SevenNet-0 (machine-learned potential) gives Sn4GeSi3 in Cm (-0.8% equibiaxial strain in (001)) an energy relative to the unstrained cell of 0.643 meV/atom and a mean in-plane stress, positive in tension of -0.457 GPa.